{"compound": "InBS3", "space_group": "P61, #169", "method": "r²SCAN+rVV10", "mean atomic volume [Å³/atom]": 20.8}
{"compound": "SrPdSc2O6", "space_group": "P63/mcm", "method": "r2SCAN", "density [g cm⁻³]": 4.23, "crystal binding energy relative to isolated atoms [eV/atom]": 5.81}
{"compound": "Bi2SiS5", "space_group": "P21, #4", "method": "r²SCAN+rVV10", "magnetization M [μB/atom]": 0.00}
{"compound": "Ni2Pd3", "space_group": "P-3m1, #164", "method": "r2SCAN", "magnetization M [μB/atom]": 0.57}
{"compound": "Bi2Ge3Te6", "space_group": "R3m", "method": "optB86b-vdW", "E_f [eV/atom]": -0.12, "measured": "Bi2Ge3Te6 (R-3m): formation enthalpy -234 kJ/mol"}
{"compound": "CoFeSe3", "space_group": "Pca21, #29", "method": "r²SCAN+rVV10", "calculated E_gap [eV]": 0.58}
{"compound": "ScFeSi", "space_group": "Pnma, #62", "method": "r2SCAN", "magnetization M [μB/atom]": 0.00}
{"compound": "LaCr3", "space_group": "P4/nmm", "method": "r2SCAN", "mean atomic volume [Å³/atom]": 20.3}
{"compound": "MoCo", "space_group": "P21/m, #11", "system": "(110) surface plane", "method": "r2SCAN", "work function Φ [eV]": 4.37}
{"compound": "Cu2PtRuO5", "space_group": "Cmmm, #65", "method": "r2SCAN", "remark": "the magnetic order is undecided", "magnetization M [μB/atom]": 0.00}
{"compound": "NiTi2Te5", "space_group": "P-3m1, #164", "method": "r²SCAN+rVV10", "density [g cm⁻³]": 6.62, "ΔE vs. competing phases [meV atom⁻¹]": 65, "crystal binding energy relative to isolated atoms [eV/atom]": 4.02, "Fermi-level density of states [per eV per atom]": 0.56}
{"compound": "Cr3IrS6", "space_group": "R-3", "method": "r2SCAN", "magnetization M [μB/atom]": 0.30}